Calculated properties

bare W(100), one impact of a neutral 15 eV He atom, incident along the normal, on a line that passes 1.86 Å from W at the top and 1.91 Å from W at the top, slab at 0 K, depths below the host's highest atom, negative above it; r²SCAN molecular dynamics (remark: one trajectory, not a mean); gain in potential energy (at 16.6 fs) 9.37 eV; gain in potential energy (at 20.2 fs) 7.65 eV; gain in potential energy (at 23 fs) 13.50 eV; gain in potential energy (at 51.5 fs) 10.46 eV; gain in potential energy (at 115.7 fs) 10.17 eV; gain in potential energy (at 178.3 fs) 11.07 eV
HfS2 (P-3m1) with Cl on 5.56% of the S sites (1.7×10²¹ cm⁻³), bulk layered crystal, periodic array of neutral dopants, at the undoped r2SCAN+rVV10 lattice, no spin-orbit coupling; r²SCAN on r²SCAN+rVV10 geometries (remark: not checked against measurements); number of free electrons per dopant 1
CH3CHCH2 on Al/Cu-terminated η2-CuAl(001) (axis setting b < c < a); detailed balance with unit sticking on RPBE//rev-vdW-DF2 (remark: the same calculation in rev-vdW-DF2 missed its lab check on binding energies); log10 of the desorption rate constant in s⁻¹ (200 °C) 12.0; log10 of the desorption rate constant in s⁻¹ (300 °C) 12.9; log10 of the desorption rate constant in s⁻¹ (400 °C) 13.6
Ru–acac bond cleavage on Ru(10-15) (Ru(acac)(CO)2* → Ru(CO)2* + acac*), acac: acetylacetonate; r²SCAN+rVV10//rev-vdW-DF2 (remark: the same calculation in rev-vdW-DF2 missed its lab check; the barrier may be too low, as DFT didn't follow the whole path); activation barrier from the adsorbed reactant 0.43 eV
orthorhombic HfO2 (hafnium oxide) (space group Pca21), La–Y defect pair (LaHf–YHf), charge -1, spin 1/2, about C1 symmetry, nucleus: O with 1 O at 2.12 Å, 3 Hf at 2.18 to 2.23 Å and 1 Y at 2.40 Å, 2.12 Å from the atom with the most spin; DD-PBE0 on HSE06 geometries (remark: this charge is never the stable one; the electron may be partly the host's own); isotropic ¹⁷O hyperfine coupling a -61.9 MHz; axial ¹⁷O hyperfine coupling b (A∥ = a + 2b) -58.8 MHz; quadrupole coupling eQVzz/h of ¹⁷O -5.67 MHz; net spin on the atom (in its Voronoi cell) 0.357 electrons
Ge(110), with one H on each top Ge atom, etch step (*Ge)(*GeH)GeF2 → the surface without it + GeF2(g) (GeF2 leaving; once the site has reacted with 1 HF), 1.36 nm² cell; HSE06-D3(BJ)//r²SCAN+rVV10 (remark: r2SCAN+rVV10 missed its lab check on desorption); reaction energy (to the separated products) 1.36 eV; desorption energy of the gaseous product 0.51 eV
HI* on F-precovered Mo(110), 10.7 F nm⁻², 1.12 nm² cell; rev-vdW-DF2 (remark: an adsorbed state may be short-lived; the layer has a lower arrangement that the search missed); shortest bond from adsorbate I to surface Mo 2.98 Å; I-H bond length within the adsorbate 1.64 Å
α-cristobalite SiO2(101) surface with 4.9 single silanol groups per nm², band of the O-H stretch of hydrogen-bonded OH bonded to Si (the higher in wavenumber of 2 such; one mode per cell) at the reacting site after the step Hf-O-H* + GaMe3 → Hf-O-GaMe2* + CH4 (earlier: HfCl4 binds at O-H and loses Cl as HCl, then H2O replaces the grafted group's Cl with OH, releasing HCl (three times)), 1.6 nm² cell; r²SCAN+rVV10 (remark: such values missed their lab check in r2SCAN+rVV10; the product may have lower forms; rough for a hydrogen-bonded group); anharmonic wavenumber (Morse estimate) 3193 cm-1
2D In2Te3 monolayer of the α-In2Se3 structure type, uniform polarization reversal at fixed lattice; r²SCAN+rVV10 (remark: not checked against measurements); switching barrier 51.25 meV per 5-atom cell
Re-doped β-Ga2O3 (C2/m, 8.33% of Ga sites substituted, 3.2×10²¹ cm⁻³), periodic array of neutral dopants, site beside 6 O, at the undoped r2SCAN lattice, no spin-orbit coupling; TASK on r²SCAN geometries (remark: not checked against measurements); computed mean energy of the majority-spin Re d level in the gap (above the valence band edge) 3.06 eV; computed bottom of the majority-spin Re d level in the gap (above the valence band edge) 2.79 eV; computed top of the majority-spin Re d level in the gap (above the valence band edge) 3.37 eV; filling of the majority-spin Re d level in the gap 100 %; share on Re of the majority-spin Re d level in the gap 79 %
clean Al(111) surface, C atom (in CO; bonded to O, and to Al of the surface) of the adsorbed product of the step CoCp(CO)2 → Co(C5H5)(CO)* + CO*, coverage 0.91 per nm²; RPBE ΔSCF on r²SCAN+rVV10 geometries (remark: its lab check passed, but had no case like this; the product may have lower forms); core-level C 1s binding energy (from the Fermi level, calibrated to one measured line) 285.53 eV
layered hexagonal (held flat) GaN with Zn on 16.7% of the cation sites and Si on 16.7% of the cation sites, clamped to the wurtzite phase's (0001) plane at -2% biaxial strain, one quasi-random Ga32Zn8Si8N48 cell; r²SCAN+rVV10 (remark: not checked against measurements); energy relative to the wurtzite film 642.9 meV per formula unit
cubic yttrium oxide, F–N defect pair (FO–NO), charge -1, spin 1/2, about C1 symmetry, nucleus: Y with 6 O at 2.28 to 2.34 Å, 3.84 Å from the atom with the most spin; r²SCAN on HSE06 geometries (remark: this charge is never the stable one); net spin on the atom (in its Voronoi cell) 0.118 electrons
amorphous Ga-Zn-O with Ga:Zn = 5:1, Ga atom (bonded to 4 O; 3.34 Å from the defect) at an O vacancy holding two H (charge +2; as one H on metal and a hydroxyl; the missing O was bonded to 3 Ga; nearest metals Ga at 1.8 Å, Ga at 1.8 Å, Ga at 2.5 Å, Ga at 3.3 Å and Ga at 3.4 Å); r2SCAN meta-GGA (remark: not checked against measurements; a learned potential made the glass; without the cell's charged background, about 0.2 eV higher per unit of positive charge; with the core hole its sign may differ); initial-state Ga 1s binding-energy shift (relative to its element's mean in the defect-free film) 0.24 eV; initial-state Ga 1s binding-energy shift (relative to the same atom without the defect) 0.06 eV
hexagonal La2O3 (space group P-3m1), Fe on La's site, net spin 4 μB at charge -1 and 3 μB at charge -2; r2SCAN meta-GGA (remark: it has rearranged away from the named sites; one vibration describes it poorly; the host also self-traps holes; such values missed their lab check); emission width at 0 K (hole capture at charge -2) 0.36 eV
the reaction CH3C(CH2)CH2* → tmm* + H* on Al-terminated NiAl(100), tmm: trimethylenemethane; RPBE//rev-vdW-DF2 (remark: not checked against measurements); reaction energy (each species adsorbed separately) -0.55 eV
bare anatase TiO2(001) surface, etch step *TiCl + HCl(g) → *TiCl-Cl + H (on 1 O) (HCl splitting its H-Cl bond; once the site has reacted with 1 HCl), 1.28 nm² cell; RPBE//r²SCAN+rVV10 (remark: not checked against measurements; a barrierless path may exist; a higher saddle may lie on the way; other bonds change too; the product isn't quite the equation's; the saddle covers only a later part of the step; the saddle covers only part of the step; the surface is metastable, as it has a lower form); reverse barrier 0.58 eV
polar Pca2₁ Hf0.5Zr0.5O2 containing Gd on 6.25% of cation sites together with compensating O-site vacancies on 1.56% of O sites, (001) film at +2% biaxial strain, one quasi-random Hf15Zr15Gd2O63 cell, uniform polarization reversal through the tetragonal structure; GGA-PBEsol (remark: not checked against measurements; the tetragonal structure is no minimum here, so the path may pass by others); energy of the reversed state relative to the start, with the dopants left in place 17.4 meV per formula unit; spontaneous polarization (half the charge switched along c) 42.4 μC/cm²
amorphous In-Ga-Zn oxide (In:Ga:Zn = 1:2:1), O vacancy with one H 3.4 Å away (charge 0; as H on metal; the missing O was bonded to 1 In, 2 Ga and 1 Zn; the metals nearest to the vacant site are In at 1.8 Å, Zn at 2.0 Å, Ga at 2.5 Å, Ga at 3.2 Å and Ga at 3.3 Å); HSE06 hybrid DFT (remark: not checked against measurements; a learned potential made the glass); energy relative to the mean of the two neighbouring charge states (positive if this form is never stable) 1.59 eV
BeO (space group P63mc), (10-10) surface, wurtzite structure, 18.7 Å slab, relaxed in the 1×1 cell, cut between atomic planes 1.56 Å apart, with Be and O outermost on both sides; r2SCAN meta-GGA (remark: may be a surface state); depth of the highest filled level below the vacuum level 7.44 eV
single Fe atom on freestanding 1T-HfS2 monolayer with two S vacancies at nearest sites on opposite faces; rev-vdW-DF2 on r²SCAN+rVV10 geometries (remark: not checked against measurements); barrier to pass through the sheet from where it lands 1.30 eV
4H-silicon carbide, Al–H defect pair (Al(Si)–H(i)), 4H polytype, charge 0, on the Si site with 4 C at 1.88 to 1.89 Å, atom: Al with 1 H at 1.71 Å and 3 C at 1.90 to 1.94 Å, part of the defect; PBEsol ΔSCF on r²SCAN geometries (remark: such values missed their lab check, which had only other elements); core-level Al 2p binding-energy shift (relative to Al on Si's site at charge -1) 1.20 eV
InGaZnO4 (R3m) doped with tungsten to 4.9×10²⁰ atoms/cm³ (4% of the zinc sites), crystal with Ga and Zn in separate layers, periodic array of neutral dopants, at the undoped r2SCAN lattice, site symmetry 3m, no spin-orbit coupling; TASK on r²SCAN geometries (remark: not checked against measurements); computed mean energy of the majority-spin W d level in the gap (above the valence band edge) 2.12 eV; computed bottom of the majority-spin W d level in the gap (above the valence band edge) 2.11 eV; computed top of the majority-spin W d level in the gap (above the valence band edge) 2.12 eV; filling of the majority-spin W d level in the gap 100 %; share on W of the majority-spin W d level in the gap 71 %
monoclinic gallium oxide, Al–Zn defect pair (AlGa–ZnGa), charge 0, spin 1/2, on the Ga site with 4 O at a mean 1.84 Å and the Ga site with 6 O at a mean 2.00 Å, about C1 symmetry, nucleus: Ga with 6 O at 1.93 to 2.09 Å, 3.43 Å from the atom with the most spin; PBEsol on HSE06 geometries (remark: the isotropic part lacks core polarization); isotropic ⁶⁹Ga hyperfine coupling a -18.0 MHz; axial ⁶⁹Ga hyperfine coupling b (A∥ = a + 2b) 0.34 MHz